Simulation summary

PBEsol ΔSCF on r2SCAN+rVV10 geometries gives a C atom (bonded to H and 2 N; C-N 1.32 to 1.33 Å) of intact adsorbed 1,2,4-triazole on amorphous SiO2 with 4.1 F per nm² (coverage 0.69 per nm²) (remark: its lab check passed, but had no case like this; one small patch, and a learned potential made the glass; the surface is metastable, as it has a lower form) a C 1s core ionization energy (relative to the vacuum level of the surface with no adsorbate, calibrated using one experimental peak) of 293.60 eV. r2SCAN on r2SCAN+rVV10 geometries predicts that an F atom (bonded to Hf of the surface) of reacted HF (split into F (on Hf) and H (on O)) on hydroxylated (001) surface of monoclinic HfO<sub>2</sub> with 7.6 bridging OH groups per nm² (adsorbed at an areal density of 0.95/nm²) (remark: other products may be lower) has a F Bader charge (ground state) of -0.75 e, an atoms-in-molecules (AIM) charge on F with the core vacancy present and its charge counted of 0.01 e and a number of electrons gained by the adsorbate on core-hole formation from Bader analysis, which overestimates the charge transfer of 0.24. ωB97X-D3(BJ) predicts that the encounter complex in the gas-phase protolytic reaction of TaCl<sub>4</sub>F with HF yielding TaCl<sub>3</sub>F<sub>2</sub> and HCl (spin singlet) has an entropy minus the summed entropies of the isolated reactants, all at 1 bar and 298 K of -118.2 J/(mol K) and a total Hirshfeld charge of the reactant 1 fragment of -0.14 e. r2SCAN predicts that an O atom (bonded to 1 In and 2 Ga; 2.62 Å from the defect) at interstitial H (charge -1; as H on metal; nearest metals In at 1.8 Å, In at 2.0 Å, Ga at 2.7 Å, Ga at 2.9 Å and Ga at 3.0 Å) in amorphous indium-gallium oxide (1:2 In:Ga) (remark: such values missed their lab check; a learned potential made the glass; usually not the lowest form at this charge) has a nuclear quadrupole coupling constant C_Q of ¹⁷O of 4.41 MHz and a η (EFG) of 0.73. r2SCAN predicts that an In atom (neighbours O at 2.13, 2.16, 2.19, 2.25 and 2.27 Å; H at 1.92 Å; nearest metal Zn at 3.20 Å; 1.92 Å from the defect) at an O vacancy holding two H (charge +2; as one H on metal and a hydroxyl; the missing O was bonded to 3 In and 1 Zn; nearest metals In at 2.1 Å, In at 2.1 Å, Zn at 2.5 Å, In at 2.6 Å and Zn at 3.2 Å) in amorphous InGaZnO_x (In/Ga/Zn molar ratio 2/1/3) (remark: such values missed their lab check, which had only other elements; a learned potential made the glass) has a quadrupole coupling constant C_Q of ¹¹⁵In of 200 MHz and a η (EFG) of 0.20. rev-vdW-DF2 predicts that HCOO adsorbed on the Ru(0001) surface with 2.5 preadsorbed acetylacetonate ligands per nm² (1.59 nm² cell, acac: acetylacetonate) (remark: this method missed its lab check on clean surfaces) has a formation energy w.r.t. H<sub>2</sub>O(g) + CH<sub>4</sub>(g) + H<sub>2</sub>(g) of 0.62 eV. r2SCAN predicts that a V<sub>Ge</sub> center in rutile germanium oxide in P4<sub>2</sub>/mnm (total magnetization (μB): 1 for q = -3, 0 for q = -4) (remark: such values missed their lab check) has a relaxation energy in charge state -3, from the equilibrium geometry of charge state -4 of 0.49 eV, a dimensionless Huang–Rhys coupling constant S for the defect relaxing in charge state -3 from its charge -4 geometry of 6.3, an effective phonon energy ħΩ in charge state -3, along the -3/-4 configuration coordinate of 60 meV, a relaxation energy in charge state -4, from the equilibrium geometry of charge state -3 of 0.52 eV, a dimensionless Huang–Rhys coupling constant S for the defect relaxing in charge state -4 from its charge -3 geometry of 6.6 and an effective phonon energy ħΩ in charge state -4, along the -3/-4 configuration coordinate of 65 meV. RPBE on rescaled r2SCAN geometries predicts that cleavage along a (111) plane doped with Ta at Ir sites in Ir (iridium) in Fm-3m (tantalum sheet concentration 3.91/nm², equivalent to 1 in every 4 primitive planar cells, neutral supercell, split at an interlayer distance of 2.22 Å) (remark: not checked against measurements) has a relaxed work of separation W<sub>sep</sub> (both surfaces combined) of 4.39 J/m^2. r2SCAN gives the H<sub>i</sub>-Ti<sub>Hf</sub> complex in ordered Hf<sub>0.5</sub>Zr<sub>0.5</sub>O<sub>2</sub> in Pc (polar orthorhombic phase, Hf and Zr in alternate (001) planes, charge 0, C1 symmetry, atom: the defect's H, with 1 O, 1 Ti and 1 Zr as neighbours) a largest eigenvalue of the on-site force-constant matrix (all other atoms held fixed) of 45.8 eV/Å², a self-force constant along the middle principal axis with the rest of the lattice frozen of 2.83 eV/Å², a self-force constant along the softest principal axis with the rest of the lattice frozen of 2.08 eV/Å² and a H − D isotopic difference in harmonic zero-point vibrational energy (ZPVE) of 91 meV. LAK on r2SCAN geometries gives a Zn atom (bonded to 4 O; 3.33 Å from the defect) at an O vacancy holding two H (charge 0; as two H on metals; the missing O was bonded to 3 In; nearest metals In at 1.9 Å, In at 2.3 Å, In at 2.4 Å, Zn at 3.2 Å and Zn at 3.3 Å) in amorphous indium-zinc oxide (1:1 In:Zn) (remark: such values missed their lab check; a learned potential made the glass; includes a lasting rearrangement of the glass) a ⁶⁷Zn quadrupole coupling constant (C_Q) of 32.2 MHz. PBEsol predicts that interstitial B at the Σ5 (310)[001] symmetric tilt grain boundary in θ-CuAl2 (one solute atom per 0.91 nm²) (remark: not checked against measurements; on the faces it's nearly two separate defects; the fracture surfaces are metastable) has a Rice-Wang change in work of separation per solute atom, solute at its most stable site on either fracture surface (negative if embrittling) of -0.35 eV. r2SCAN+rVV10//rev-vdW-DF2 predicts that SiH<sub>3</sub>CH<sub>3</sub> adsorbate on the Si-terminated (111) surface of CoSi<sub>2</sub> precovered with 4.0 C₅H₅ per nm² (slab area 1.49 × 10⁻¹⁴ cm² per cell) (remark: the same calculation in rev-vdW-DF2 missed its lab check on clean surfaces; the layer has a lower arrangement that the search missed) has an adsorption energy E<sub>ads</sub> (negative = bound) of -0.36 eV. r2SCAN with semicore states predicts that a Zn atom (bonded to 5 O at 2.00 to 2.10 Å) in amorphous gallium-zinc oxide (1:2 Ga:Zn) (defect-free, melt-quenched sample 3) (remark: such values missed their lab check; a learned potential made the glass) has a ⁶⁷Zn quadrupole coupling constant (C_Q) of 20.0 MHz. r2SCAN predicts that an O atom (bonded to 3 Ga; 2.56 Å from the defect) (the lower in coupling of 2 such) at an O vacancy holding one H (charge +1; as H on metal; the missing O was bonded to 3 Ga; nearest metals Ga at 1.7 Å, Ga at 2.1 Å, Ga at 2.3 Å, Ga at 3.3 Å and Ga at 3.3 Å) in am-Ga<sub>2</sub>O<sub>3</sub> (remark: such values missed their lab check; a learned potential made the glass) has a nuclear quadrupole coupling constant C_Q of ¹⁷O of 5.26 MHz and a η (EFG) of 0.39. ωB97M-V/C-PCM//B3LYP-D4 predicts that the aqueous cleavage of the Zn-O bond of Zn(OH)(H2O)2-OSn(OH)3 (a cluster model of an oxide of In, Ga, Zn or Sn, such as IGZO or ITO) by water (hydrolytic cleavage in neat water with 3 additional explicit waters) (remark: this method missed its lab check; includes the metal's uptake of water; the metal may hold too few waters; forms with a further bridge, which can be much lower, were left out) has a reactant-complex free energy at 25 °C, referenced to the free reactants of -109.3 kJ mol⁻¹, a ΔG‡ (Zn–O cleavage, 25 °C, vs. separated reactants) of -69.9 kJ mol⁻¹ and a ΔG(separated reactants → product complex) at 25 °C of -79.7 kJ mol⁻¹. r2SCAN on HSE06 geometries gives the V<sub>O</sub>-Si<sub>Hf</sub> complex in HfSiO<sub>4</sub> (hafnium orthosilicate) in I4<sub>1</sub>/amd (charge +1, spin 1/2, about Cs symmetry, nucleus: O with 2 Si at 1.65 to 1.98 Å and 1 Hf at 2.25 Å, 3.98 Å from the atom with the most spin) (remark: this charge is never the stable one; in a test radical the isotropic part was over 25% off the all-electron value) a ¹⁷O isotropic hyperfine coupling constant of -7.61 MHz and an A<sub>dip</sub>(¹⁷O) (A∥ = A<sub>iso</sub> + 2A_dip) of -1.15 MHz. HSE06 at r2SCAN's lattice predicts that the Li<sub>i</sub>-Ag<sub>Zn</sub> complex in ZnO (zinc(II) oxide) (charge state +1, Cs symmetry) has a mean Li–O distance (defect Li to 2 O neighbours) of 1.835 Å. r2SCAN gives AlP (space group F-43m) doped with 3.8×10²⁰ cm⁻³ Ge occupying 1.56% of the P sublattice (without spin-orbit coupling, r2SCAN cell size and shape kept as before doping, periodically spaced neutral dopants, local point group 3m) (remark: not checked against measurements; another form is close in energy, and other methods may prefer it) a magnetic moment per dopant atom of 1 μ_B, a μ(Ge) of 0.20 μ_B and a magnetic moment on the nearest neighbors of Ge of 0.08 μ_B. HSE06 + one-dimensional multiphonon theory gives an Al<sub>i</sub> center in AlN (aluminum nitride) (total magnetization (μB): 0 for q = +1, 1 for q = 0) (remark: other routes probably dominate; such values missed their lab check badly, and real capture can be far faster) a direct nonradiative multiphonon electron capture cross section at T = 300 K, initial charge state +1 of 7.6e-16 cm², a direct nonradiative multiphonon electron capture cross section at T = 150 K, initial charge state +1 of 1.4e-15 cm², a direct nonradiative multiphonon electron capture cross section at T = 450 K, initial charge state +1 of 5.5e-16 cm², a nonradiative electron capture coefficient at 300 K, direct multiphonon emission, for a center initially in charge state +1 of 1.6e-08 cm³/s and an activation energy of the electron capture cross-section near 300 K, charge state +1 of -0.02 eV. HSE06 gives the Cd<sub>Ga</sub>-Cd<sub>Ga</sub> complex in GaN (gallium(III) nitride) (total magnetization (μB): 2 for q = 0, 1 for q = -1) (remark: such energies were too low in their lab check) a classical (Franck-Condon) emission energy for radiative electron capture at charge 0 of 2.51 eV and an optical ionization energy (vertical) for hole detrapping from charge 0 of 0.70 eV. PBEsol on HSE06+D3(BJ) geometries predicts that an O dangling bond (backed by two Al) (charge -1; 1.3 Å into the amorphous Al2O3 from the interface; nearest its centre are O at 0.0 Å, Al at 1.7 Å and Al at 1.7 Å) in a stack of amorphous Al<sub>2</sub>O<sub>3</sub>/monolayer WSe<sub>2</sub> stack (remark: atoms' shifts narrowly missed their lab check; one small model of the interface) has a defect-induced O 1s BE shift in the initial-state approximation (one atom, 0.0 Å from the defect center) of -2.84 eV, a defect-induced initial-state Al 2p binding-energy shift for one atom 1.7 Å from the defect center (lower-valued of 2 site types at that distance) of -1.09 eV, a defect-induced ΔE<sub>B</sub>(Al 2p) (initial state, one atom 1.7 Å from the defect center, higher of 2 distinct values there) of -0.69 eV, a defect-induced O 1s BE shift in the initial-state approximation (one atom, 2.6 Å from the defect center) of 0.07 eV, a defect-induced initial-state O 1s binding-energy shift for one atom 2.8 Å from the defect center (lower-valued of 2 site types at that distance) of -0.50 eV and a defect-induced ΔE<sub>B</sub>(O 1s) (initial state, one atom 2.8 Å from the defect center, higher of 2 distinct values there) of -0.39 eV. RPBE gives an ordered alloy formed by replacing 1 out of every 16 Mo atoms with Pt in Mo (molybdenum) in Im-3m (charge-neutral Mo<sub>15</sub>Pt cell with Pm-3m symmetry, uniaxial tensile loading along [100], all other stress components relaxed to zero) a σ<sub>true</sub> (tension, ε = 12.5%) of 18.8 GPa and a σ<sub>true</sub> (tension, ε = 15%) of 17.5 GPa. PBE0-D3(BJ)/SMD//B3LYP-D4 gives aqueous Ti-O scission with H<sub>3</sub>PO<sub>4</sub> as the etching species (Ti(OH)<sub>3</sub>-OTi(OH)<sub>3</sub> cluster for TiO<sub>2</sub>) (extra explicit waters: 4, etchant: 1 M, path: new group binds to the metal first) (remark: this method missed its lab check; the change with temperature is unreliable; a lower path may exist; the metal has fewer neighbors than in many solids, so may react far more easily than its film; the metal may hold too few waters; ωB97M-V's barriers on metals are below measured ones; forms with a further bridge, which can be much lower, were left out) a log₁₀(k<sub>TST</sub>/s⁻¹) per bond (80 °C, [etchant] = 1 M) of 5.5 and a log₁₀(k<sub>TST</sub>/s⁻¹) per bond (160 °C, [etchant] = 1 M) of 6.1. optB88-vdW//rev-vdW-DF2 gives CHCHCCCHCHCC adsorbed on Rh(100) (remark: the same calculation in rev-vdW-DF2 missed its lab check) a formation energy relative to CH<sub>4</sub>(g) and H<sub>2</sub>(g) of 7.75 eV.